1. gas-phase dissociation SbH2(SiMe3) → SbH2 + SiMe3: r2SCAN-D4//ωB97X-D3(BJ) (remark: not checked against measurements) 0 K bond dissociation energy 2.45 eV
2. gas-phase dissociation SiMeEt → SiMe + C2H5: B2GP-PLYP-D3(BJ)//ωB97X-D3(BJ) (remark: not checked against measurements) 0 K bond dissociation energy 2.91 eV
3. unimolecular gas-phase decomposition of Fe(CO)₄(NH₃) to Fe(CO)₃(NH₃) + CO: ωB97M-V//ωB97X-D3(BJ) (remark: not checked against measurements; the double hybrid and the other functionals disagree) 0 K bond dissociation energy 0.94 eV
4. the gas-phase dissociation Ta(tBu)F4 → Ta(tBu)F3 + F: ωB97M-V//ωB97X-D3(BJ) (remark: not checked against measurements) 0 K bond dissociation energy 6.07 eV
5. the gas-phase dissociation Zn(OH)(hfac) → Zn(hfac) + OH, hfac: hexafluoroacetylacetonato: ωB97M-V//ωB97X-D3(BJ) (remark: not checked against measurements) 0 K bond dissociation energy 4.10 eV
6. the gas-phase dissociation MoSCl4 → MoSCl3 + Cl: ωB97M-V//ωB97X-D3(BJ) (remark: not checked against measurements) 0 K bond dissociation energy 1.97 eV
7. Cl atom loss from gaseous GeH₂FCl to form GeH₂F: B2GP-PLYP-D3(BJ)//ωB97X-D3(BJ) (remark: not checked against measurements) 0 K bond dissociation energy 4.17 eV
8. gas-phase dissociation AsH2(vinyl) → AsH2 + C2H3: ωB97M-V//ωB97X-D3(BJ) (remark: not checked against measurements) 0 K bond dissociation energy 3.02 eV